{"compound": "rhombohedral Sr2F3Cl", "space_group": "#160", "method": "PBEsol", "mean electron effective mass [m_e]": 0.49}
{"compound": "HAlO2", "system": "atomically thin sheet", "method": "PBEsol", "mean electron effective mass [m_e]": 0.66}
{"compound": "monoclinic Ga3SeS2", "space_group": "#12", "system": "biaxially strained by +0.8% in the (010) plane", "method": "PBE+D3(BJ)", "mean electron effective mass [m_e]": 0.17}
{"compound": "tetragonal AlKF4", "space_group": "#119", "method": "PBE", "mean electron effective mass [m_e]": 0.60}
{"compound": "hexagonal BN", "system": "biaxially strained by -2% in the (0001) plane", "method": "PBE", "mean electron effective mass [m_e]": 0.51}
{"compound": "monoclinic InScN2", "space_group": "#12", "method": "WC", "mean electron effective mass [m_e]": 0.23}
{"compound": "KSrCO3F", "space_group": "P-6m2", "system": "+3% uniaxial strain along [0001]", "method": "r²SCAN", "mean electron effective mass [m_e]": 0.61}
{"compound": "orthorhombic Ge3Si11", "space_group": "#44", "system": "pressurized to 1.5 GPa", "method": "GFN1-xTB (tight binding)", "remark": "doubtful", "mean electron effective mass [m_e]": 0.47}
{"compound": "trigonal Zn2SSe", "space_group": "#156", "system": "biaxially strained by +2.25% in the (0001) plane", "method": "r²SCAN", "mean electron effective mass [m_e]": 0.17}
{"compound": "Bi2Te2Se", "system": "atomically thin sheet, strained +1.6% along both in-plane axes", "method": "SCAN", "mean electron effective mass [m_e]": 0.09}
{"compound": "Al5P2As3", "space_group": "R3m", "system": "+1% biaxial strain in the (0001) plane", "method": "PBE+D3(BJ)", "mean electron effective mass [m_e]": 0.35}
{"compound": "AlIn2Ga3N6", "space_group": "Cm", "system": "+1.5% uniaxial strain along [100]", "method": "GLLB-SC", "mean electron effective mass [m_e]": 0.15}